With optB88-vdW//rev-vdW-DF2, we obtain for the reaction N2* → 2 N* on Ru(0001) precovered with 9.8 NH per nm² (1.02 nm² cell) (remark: not checked against measurements; the layer rearranges into a higher form than its reference, and a lower one may exist) a ΔEr (each adsorbed species calculated separately) of 0.57 eV. Calculations on the reaction of adsorbed Cp with adsorbed atomic O to form adsorbed cyclo[CCHCHCHCH] and adsorbed OH on Mo(110) with RPBE//rev-vdW-DF2 (remark: not checked against measurements) yield a ΔEr (each adsorbed species calculated separately) of 0.83 eV.